SrO-terminated (001) surface of tetragonal SrTiO3, bare before adsorbing 7.4 HBr per nm², in-plane supercell area: 1.21 nm2 by r2SCAN+rVV10 (remark: a rebuilt layer, which a real surface needn't reach; from a provisional projection) => mean H-O ICOHP for added H bonded to 1 O -9.39 eV, mean hydrogen–oxygen bond order (ICOBI) for added hydrogen bound to 1 O 0.76